amorphous InGaZnO4, O atom (bonded to 1 In, 1 Ga and 2 Zn; 2.95 Å from the defect) at an O vacancy (charge 0; the missing O was bonded to 1 Ga and 2 Zn; nearest metals Zn at 1.8 Å, Zn at 2.4 Å, Ga at 3.5 Å, Zn at 3.6 Å and Zn at 3.6 Å) / r2SCAN (remark: such values missed their lab check; a learned potential made the glass; it may ionize in a larger cell; includes a lasting rearrangement of the glass) / NQCC C_Q for ¹⁷O -2.38 MHz / quadrupolar asymmetry parameter ηQ 0.42